crystal  space group  system  functional  remark  result
Zr6AlCrO2  Amm2  at 2 GPa  r2SCAN+SOC  -  DOS within ~0.2 eV of E<sub>F</sub> 0.684 states/eV per atom
ordered TiGe<sub>0.4</sub>Si<sub>0.6</sub>  P2/m  at 4.5 gigapascals  DFT (LDA)  doubtful  DOS within ~0.2 eV of E<sub>F</sub> 0.556 states/eV per atom
NaAu5Zn  I-4m2  -  DFT (r2SCAN)  doubtful: the k-mesh, or the interpolation on it, may be too coarse  DOS within ~0.2 eV of E<sub>F</sub> 0.193 states/eV per atom
Al<sub>4</sub>Cu<sub>3</sub>La<sub>2</sub>Mg  P-4m2  -  r2SCAN+SOC  doubtful  DOS within ~0.2 eV of E<sub>F</sub> 0.626 states/eV per atom
Mo<sub>5</sub>Nb<sub>3</sub>  P4/mmm  -  hybrid DFT (HSE06)  -  DOS within ~0.2 eV of E<sub>F</sub> 0.385 states/eV per atom; shear modulus (VRH average) 110.0 GPa; Hill-averaged Young's modulus 287.6 GPa; elastic modulus C<sub>11</sub> 468.4 GPa; elastic modulus C<sub>12</sub> 134.5 GPa; elastic modulus C<sub>13</sub> 147.7 GPa
In<sub>2</sub>AgAu  P3m1  at 3 gigapascals  DFT (r2SCAN)  -  DOS within ~0.2 eV of E<sub>F</sub> 0.319 states/eV per atom
ordered PbGe<sub>0.5</sub>Si<sub>0.5</sub>P<sub>2</sub>  I-4  lattice parameters set to Hg<sub>2</sub>GeSiP<sub>4</sub> values  DFT (PBEsol)  -  DOS within ~0.2 eV of E<sub>F</sub> 0.329 states/eV per atom
Mo3Se2S2  C2/m  -  rSCAN  -  DOS within ~0.2 eV of E<sub>F</sub> 0.679 states/eV per atom
Zn<sub>2</sub>Mg<sub>2</sub>Sr  I4/mmm  -  HISS  -  DOS within ~0.2 eV of E<sub>F</sub> 0.496 states/eV per atom
Al<sub>6</sub>Ru<sub>2</sub>Mo  Fmmm  biaxially strained by +1% in the (001) plane, cell otherwise fixed  DFT (r2SCAN)  -  DOS within ~0.2 eV of E<sub>F</sub> 0.665 states/eV per atom; energy difference ΔE with respect to the unstrained lattice 3.306 meV/atom; average in-plane stress (tensile positive) 3.656 GPa
GaCoPdHf  F-43m  -  WC  -  DOS within ~0.2 eV of E<sub>F</sub> 0.755 states/eV per atom; ⟨v<sub>F</sub>⟩ 3.406 10⁵ m/s; spin polarization around the Fermi energy -15.84 %; maximum local spin moment 0.447 μ_B
Pd<sub>3</sub>Rh<sub>2</sub>  R-3m  uniaxial [1-100] strain of -0.8%  DFT (PBEsol)  -  DOS within ~0.2 eV of E<sub>F</sub> 1.718 states/eV per atom; energy difference ΔE with respect to the unstrained lattice 0.812 meV/atom; tension-positive uniaxial stress -2.069 GPa
Cu<sub>2</sub>MoB<sub>4</sub>  Immm  -  DFT (PBEsol)  -  DOS within ~0.2 eV of E<sub>F</sub> 0.568 states/eV per atom
W<sub>4</sub>Nb<sub>2</sub>TaMo  C2/m  -  DFT (PBEsol)  -  DOS within ~0.2 eV of E<sub>F</sub> 0.468 states/eV per atom
CrCuIn<sub>2</sub>S<sub>4</sub>  Amm2  -  DFT (PBEsol)  -  DOS within ~0.2 eV of E<sub>F</sub> 0.258 states/eV per atom; spin polarization around the Fermi energy 31.35 %; maximum local spin moment 3.733 μ_B
CuNi<sub>2</sub>Sb  P4/mmm  -  DFT (PBEsol)  -  DOS within ~0.2 eV of E<sub>F</sub> 0.751 states/eV per atom; ⟨v<sub>F</sub>⟩ 3.915 10⁵ m/s; shear modulus (VRH average) 57.93 GPa; Hill-averaged Young's modulus 156.0 GPa; elastic modulus C<sub>11</sub> 242.3 GPa; elastic modulus C<sub>12</sub> 118.0 GPa